Simulation summary

Within LDA, ZrTaAu8 [Cmmm] is found to have an average volume per atom of 16.9 Å³ per atom.
A (010) slab of monoclinic La6CuSe5 [C2/m] (19.1 Å thick layer) was studied in HSEsol, where its density of states within about 0.2 eV of the Fermi energy equals 0.442 states/eV per atom.
Within PBEsol, Li_Bi in trirutile MgBi2O6 (1/8 substitution) (remark: doubtful: the cell isn't fully relaxed) is found to have a substitution energy E_sub of 6.17 eV.
Within HSE06, rhombohedral VZrCN [R-3m] is found to have a density of states within about 0.2 eV of the Fermi energy of 0.353 states/eV per atom.
A (010) slab of orthorhombic Pt5Al [Cmmm] (5.8 Å thick layer) was studied in BEEF-vdW, where its workfunction equals 5.58 eV.
A neutral La vacancy in La3VAlS7 [P63] (24-atom cell, from the pure elements) was studied in PBEsol (remark: not the ground state), where its ΔEf equals 6.08 eV.
A neutral Ge interstitial in SnGe3C2 [P3m1] (24-atom cell, from the pure elements) was studied in WC (remark: doubtful: it includes the strain energy of another functional's geometry), where its ΔEf equals 3.21 eV.
Within PBEsol, Bi_Sb (next to 4 Ga) in trigonal Ga5AlAs4Sb2 [P3m1] (1/8 substitution) is found to have a substitution energy E_sub of 0.53 eV.
The (001) surface of Ti2VGe6 [C222] (20.0 Å film) was studied in WC (remark: doubtful: it includes the strain energy of another functional's geometry), where its E_surf equals 1.68 J/m2.
Within PBEsol, orthorhombic La2Sb [Pnma] (remark: doubtful: it relaxed to a cell whose proportions differ from the given one's by over 8%) is found to have a density of states within about 0.4 eV of the Fermi energy of 1.117 states/eV per atom.
orthorhombic BaSr2Ga2Si2 [Immm] was studied in PET-OMat-S (machine-learned potential) (remark: without LO-TO splitting), where its maximum zone-center phonon frequency (no LO-TO splitting) equals 265 cm⁻¹.
Neutral V_Se in orthorhombic Cu2ZnSnSe2Te2 [Fmm2] (calculated in a cell of 32 atoms) was studied in r2SCAN, where its average outward relaxation of the first-neighbor shell around the defect equals 0.373 angstrom and its greatest distance moved by any host atom equals 0.700 angstrom.
Within HSE06, a (100) slab of monoclinic HfVO4 [C2/m] (12.1 Å thick layer) is found to have a maximum spin magnetic moment on a single atom of 0.791 μ_B.
Ga substituting for Zn in CoPtZn2 [Fm-3m] (1 in 16) was studied in vdW-DF2 (remark: doubtful: it includes the strain energy of another functional's geometry), where its substitution energy E_sub equals -0.20 eV.
Within r2SCAN+SOC, the (100) surface of LaRu2Ge2 [I4/mmm] (8.5 Å film) is found to have a density of states within about 0.2 eV of the Fermi energy of 0.822 states/eV per atom.
A (010) slab of orthorhombic ScPdP [Pnma] (7.6 Å thick layer) was studied in HSE06, where its ionization energy equals 4.30 eV.
The (010) surface of CsK2Cl3 [Immm] (6.6 Å film) was studied in r2SCAN, where its ionization energy equals 6.23 eV.
Within MVS, neutral As_i in rhombohedral ordered In0.8Ga0.2As0.2Sb0.8 [R3m] (calculated in a cell of 30 atoms) (remark: doubtful: a missing or small moment may come from starting with too little spin, or none) is found to have a density of states within about 0.4 eV of the Fermi energy of 0.108 states/eV per atom.
Within SG4, the (110) surface of CaMg2Y3 [P4/mmm] (5.3 Å film) (remark: doubtful: it includes the strain energy of another functional's geometry) is found to have an E_surf of 0.89 J/m2.
Neutral Mn_Mg (next to 2 Ga and 10 Mg) in hexagonal Mg14MnGa [P-6m2] (calculated in a cell of 48 atoms) was studied in LDA, where its density of states within about 0.4 eV of the Fermi energy equals 0.514 states/eV per atom, its spin polarization P close to the Fermi level equals -30.05 %, its net spin magnetisation per cell equals 14.19 μ_B and its maximum spin magnetic moment on a single atom equals 3.511 μ_B.
Within HSE06, the (110) surface of TiNb3 [Fm-3m] (4.6 Å film) is found to have a calculated bandgap energy of 0.00 eV.
Within r2SCAN, tetragonal PtPd6Cd [P4/mmm] is found to have an average volume per atom of 15.5 Å³ per atom.
Within rev-vdW-DF2, monoclinic ordered TaWS1.5Se2.5 [Cm] is found to have a formation enthalpy of -0.82 eV atom⁻¹.
rhombohedral Ca3Pt8In [R3m] was studied in BEEF-vdW, where its density of states within about 0.4 eV of the Fermi energy equals 0.467 states/eV per atom.